crystal & space group & functional & result \\
\hline
monoclinic AmTaF7 & #11 & r2SCAN & sizes of spin moments (with spin-orbit coupling, Am) 5.99 μB; net spin moment (with spin-orbit coupling) 6.85 μB per formula unit \\
rhombohedral Cs2TlVF6 & #166 & r²SCAN+U & sizes of spin moments (with spin-orbit coupling, V) 1.54 μB; net spin moment (with spin-orbit coupling) 2.00 μB per formula unit \\
monoclinic Fe4RhIr & #12 & r2SCAN & sizes of spin moments (with spin-orbit coupling, Fe) 3.13 μB; sizes of spin moments (with spin-orbit coupling, Rh) 1.06 μB; sizes of spin moments (with spin-orbit coupling, Ir) 0.85 μB; net spin moment (with spin-orbit coupling) 13.95 μB per formula unit \\
tetragonal RbPu2Cl5 & #140 & r²SCAN+U & sizes of spin moments (with spin-orbit coupling, Pu) 5.29 μB; net spin moment (with spin-orbit coupling) 11.74 μB per formula unit \\
Cs2PuSe3 & C2/c & r²SCAN+rVV10 & sizes of spin moments (with spin-orbit coupling, Pu) 3.87 μB; net spin moment (with spin-orbit coupling) 3.87 μB per formula unit \\
triclinic RaAuF6 & #2 & r2SCAN & sizes of spin moments (with spin-orbit coupling, Au) 0.39 μB \\
trigonal CsCdUBr6 & #149 & r²SCAN+U & sizes of spin moments (with spin-orbit coupling, U) 2.68 μB; net spin moment (with spin-orbit coupling) 2.90 μB per formula unit \\
Rb2MnU3O11 & R-3c & r²SCAN+U & sizes of spin moments (with spin-orbit coupling, Mn) 4.28 μB; net spin moment (with spin-orbit coupling) 4.99 μB per formula unit \\
YScSb & P4/nmm & r2SCAN & sizes of spin moments (with spin-orbit coupling, Sc) 0.31 μB; net spin moment (with spin-orbit coupling) 0.39 μB per formula unit \\
monoclinic Ba3Pu2O7 & #12 & r²SCAN+U & sizes of spin moments (with spin-orbit coupling, Pu) 3.37 μB \\
tetragonal Mn2PdPt & #139 & r2SCAN & sizes of spin moments (with spin-orbit coupling, Mn) 4.07 μB \\
cubic Fr2KCrCl6 & #225 & r²SCAN+U+rVV10 & sizes of spin moments (with spin-orbit coupling, Cr) 2.73 μB \\